IrRhZnGa (F-43m); TM; enthalpy of formation: -0.55 eV/atom
SrBi2O6 (P-31m); SevenNet-0+D3(BJ) (machine-learned potential); enthalpy of formation: -1.48 eV/atom
MgZnSiS4 (Imma); AM05 (remark: doubtful: it includes the strain energy of another functional's geometry); enthalpy of formation: -0.70 eV/atom
Mg2In (Pmmn); mBEEF; enthalpy of formation: -0.13 eV/atom
RuCd2 (I4/mcm); HSE06; enthalpy of formation: 0.22 eV/atom
AgIn (Pmma); HSE06 (remark: doubtful: it includes the strain energy of another functional's geometry); enthalpy of formation: -0.02 eV/atom
Ni2NbPO7 (Cm); PBEsol (remark: not the ground state); enthalpy of formation: -1.76 eV/atom
YSc2In3S6 (C2/m); MACE-MPA-0 (machine-learned potential); enthalpy of formation: -1.34 eV/atom
NiGe (P4/nmm); BLYP; enthalpy of formation: -0.06 eV/atom
Sn5S3Se2 (R-3m); PBEsol; enthalpy of formation: -0.46 eV/atom
LaRu2As2 (I4/mmm); r2SCAN; enthalpy of formation: -0.87 eV/atom
La3Ge (Pm-3m); HSE06 (remark: doubtful: it includes the strain energy of another functional's geometry); enthalpy of formation: -0.39 eV/atom
Sr2AuN (R-3m); r2SCAN; enthalpy of formation: -0.77 eV/atom
LiCuAl2SeTe3 (P1); HSE06; enthalpy of formation: -0.76 eV/atom
AgAlS2 (R-3m); r2SCAN+D4; enthalpy of formation: -0.92 eV/atom
BaSrZr2O6 (P-6m2); HSE06; enthalpy of formation: -3.33 eV/atom